First-principles data

compound; space group; case; theory; remark; phonon mean free path at 50% cumulative thermal conductivity [nm]
rhombohedral indium gallium zinc oxide; No. 160; Mg at the Zn position (Mg(Zn)), BTE-RTA at 300 K, ordered configuration, neutral defect density 1 × 10^20 cm^-3; PBEsol (partly with r2SCAN force constants) + T-matrix and Boltzmann transport; "the same calculation in r2SCAN missed its lab check; the real, disordered material conducts heat much less well"; 190